- Y3GaN4 (P3m1), at 8 GPa: DFT (LDA) (remark: doubtful) volume 14.4 Å3/atom
- ordered Hf₀.₅Ti₀.₅OS (Cmmm, orthorhombic), external pressure of 12 GPa: DFT-PBE volume 14.5 Å3/atom
- K₂GaBO₄ (F4̄3m, cubic): r²SCAN+SOC volume 13.4 Å3/atom
- NbSiC2 (Pm), +1.2% biaxial strain in the (001) plane: PET-OMAD-S (machine-learned potential) volume 12.0 Å3/atom
- In₂Ga₂SbBi₃ (Pm, monoclinic), -3.6% isotropic strain within the (001) plane: MACE-MPA-0 (machine-learned potential) volume 28.9 Å3/atom
- Zr₂NCl (P6̄m2, hexagonal), +2.4% isotropic strain within the (0001) plane: DFT-PBE volume 15.8 Å3/atom
- Fe₂Co₂PtNi₇ (Pmm2, orthorhombic), +1.5% isotropic strain within the (001) plane: PET-OMat-S (machine-learned potential) volume 11.5 Å3/atom
- ordered In₀.₂₅Al₀.₇₅Sb (Amm2, orthorhombic), [001] axis strained uniaxially by +1%: PET-OMAD-S (machine-learned potential) volume 30.5 Å3/atom
- BaGe6N8 (Imm2): DFT-PBEsol volume 13.8 Å3/atom
- MgScSe2I (I-4m2), at 1.5 GPa: PET-OMAD-S+D3(BJ) (machine-learned potential) volume 26.8 Å3/atom
- MgMnO₂ (R3̄m, rhombohedral): PET-OMat-S (machine-learned potential) (remark: not the ground state) volume 10.6 Å3/atom
- CdHg4S5 (I-4m2): r²SCAN+D4 volume 25.7 Å3/atom
- ReSSe (R3m, rhombohedral): rev-vdW-DF2 volume 18.8 Å3/atom
- GaAlN2 (P3m1), -0.8% biaxial strain in the (10-10) plane: PET-MAD-S 1.6 (machine-learned potential) volume 10.8 Å3/atom
- Sr₃Ru₂SnO₉ (Cmmm, orthorhombic): DFT-PBE volume 13.0 Å3/atom
- SnSi₁₁ (C222, orthorhombic), +0.8% isotropic strain within the (001) plane: DFT-PBEsol volume 16.3 Å3/atom